Simulation summary

- cubic perovskite rubidium lead bromide, constrained to the CsPbBr3 lattice: GLLB-SC electron band mass 0.25 m₀
- LN-type zinc metatitanate, +1% uniaxial strain parallel to [1-100]: DFT (PBE) (remark: doubtful) electron band mass 2.11 m₀
- K2BaGeO4 (I-4, no. 82): DFT (PBEsol) electron band mass 0.44 m₀
- Tl2CsScF6 (I4/m), at 8 GPa: DFT (r2SCAN) electron band mass 0.48 m₀